{"formula": "Ga12 Pt1 Tb4", "sg": "Im-3m", "xc": "DFT (r2SCAN)", "remark": "4f levels left out", "theoretical band gap [eV]": 0.00}
{"formula": "Ba3Sc2O5F2", "sg": "I4/mmm", "xc": "DFT (r2SCAN)", "G-modulus [GPa]": 46, "E-modulus [GPa]": 120}
{"formula": "Co1 O6 Te1 Zn2", "sg": "C2/c", "xc": "r²SCAN+U", "density ρ [g/cm3]": 6.08, "formation energy ΔEcp relative to the most competing phases [meV/atom]": 15}
{"formula": "Sc2Ge2O7 (scandium pyrogermanate)", "sg": "P2_1/c", "xc": "DFT (r2SCAN)", "total magnetic moment per atom [μB/atom]": 0.00}